Within SevenNet-0+D3(BJ) (machine-learned potential), KLiTa2O6 (R3) is found to have a second-order elastic constant C11 of 172.9 GPa, a second-order elastic constant C12 of 25.74 GPa, a second-order elastic constant C13 of 53.84 GPa, a second-order elastic constant C33 of 221.5 GPa and a second-order elastic constant C44 of 3.90 GPa.